{"compound": "RuH2(PF3) on the Al-terminated (100) surface of RuAl", "method": "r²SCAN+rVV10//rev-vdW-DF2", "remark": "the same calculation in rev-vdW-DF2 missed its lab check", "E_f (vs. Ru(s), HF(g), PH3(g), H2(g)) [eV]": -3.62}
{"compound": "CCHCHC adsorbed on the Mo(321) surface", "method": "rev-vdW-DF2", "remark": "this method missed its lab check", "formation energy relative to CH4(g) and H2(g) [eV]": 2.86}
{"compound": "oxygen interstitial defect in amorphous In-Ga-Zn oxide of metal composition In:Ga:Zn = 3:1:1", "system": "at a site where it rests at charge 0 as a peroxide ion, with O bonded to Zn at 1.96 Å, In at 2.22 Å, In at 2.26 Å, and O bonded to Ga at 2.03 Å, Zn at 2.05 Å, In at 2.59 Å, Fermi level at the conduction band minimum, against ½O2", "method": "DFT-HSE06", "remark": "a learned potential made the glass; not checked against measurements, and a related check on crystals missed; a single hole may be bound too weakly; one site in one model; a lower form of another sort isn't counted", "energy of formation for charge state -1 [eV]": 0.44}
{"compound": "Ti(HBr)(NH)Br2 adsorbed on N/Ti-terminated TiN(100)", "method": "RPBE//rev-vdW-DF2", "remark": "the same calculation in rev-vdW-DF2 missed its lab check; some starts fell apart, so it may be short-lived", "E_f (vs. Ti(s), HBr(g), NH3(g), H2(g)) [eV]": -3.75}
{"compound": "interstitial O near the interface of amorphous HfO2 on amorphous SiO2", "system": "2.2 Å into the amorphous SiO2 from interface 2, bonded to 1 O + 1 Si at charge 0, bonded to 1 Hf + 1 Si at charge -2, Fermi level at the VBM of amorphous HfO2, against O2 molecules", "method": "HISS", "remark": "one site in one model; not checked against measurements", "formation energy for a defect charge of 0 [eV]": 1.03}
{"compound": "RhO(acac) adsorbed on Rh(211)", "system": "acac: acetylacetonate", "method": "rev-vdW-DF2", "remark": "this method missed its lab check", "E_f (vs. Rh(s), CH4(g), H2O(g), H2(g)) [eV]": 4.11}
{"compound": "one N atom replacing one O atom in amorphous In-Ga-Zn oxide (In:Ga:Zn atomic ratio 10:1:1)", "system": "O site originally coordinated by two Ga (1.84, 1.86 Å) and one Zn (1.94 Å), Fermi level at the CBM, referenced to ½N2 and ½O2", "method": "DFT-r2SCAN", "remark": "a learned potential made the glass; not checked against measurements, and a related check on crystals missed; a single hole may be bound too weakly; one site in one model; includes a lasting rearrangement of the glass", "energy of formation for charge state 0 [eV]": 4.05}
{"compound": "interstitial hydrogen near the interfaces of SiO2 on the polar basal faces of 4H-SiC", "system": "1.6 Å into the amorphous SiO2 from interface 1, the Si face, (0001), of 4H-SiC against SiO2, bonded to 1 O at charge +1, bonded to 1 Si at charge -1, Fermi level at the VBM of 4H-SiC, against H2 molecules", "method": "DFT-HSE06", "remark": "one site in one model; the H stays a proton, with its electrons on the stack's own atoms; not checked against measurements", "formation energy for a defect charge of 0 [eV]": 2.28}
{"compound": "an interstitial O2 molecule in amorphous InGaZnO4 (cooled at 270 K/ps)", "system": "at a site beside a void where it rests at charge 0 as a triplet O2 molecule, with O bonded to no metal, and O bonded to In at 2.52 Å, Fermi level at the conduction band minimum, against O2 gas", "method": "DFT-r2SCAN", "remark": "a learned potential made the glass; not checked against measurements, and a related check on crystals missed; without dispersion; one site in one model", "energy of formation for charge state 0 [eV]": 0.48, "energy of formation for charge state -1 [eV]": 0.04}
{"compound": "atomic H adsorbed on Ni/Si-terminated NiSi(111) precovered with 13.0 Si per nm²", "system": "1.54 nm² cell", "method": "RPBE//rev-vdW-DF2", "remark": "the same calculation in rev-vdW-DF2 missed its lab check on clean surfaces; the search may have missed a lower arrangement of the layer", "formation energy relative to H2(g) [eV]": -0.47}
{"compound": "IrH(PF3)2 adsorbed on Si-terminated IrSi(011) (axes b < a < c)", "method": "r²SCAN+rVV10//rev-vdW-DF2", "remark": "the same calculation in rev-vdW-DF2 missed its lab check", "E_f (vs. Ir(s), HF(g), PH3(g), H2(g)) [eV]": -6.96}
{"compound": "Si-terminated CoSi2(111) with an adsorbed Co atom", "method": "r²SCAN+rVV10//rev-vdW-DF2", "remark": "the same calculation in rev-vdW-DF2 missed its lab check", "formation energy relative to Co(s) [eV]": -0.29}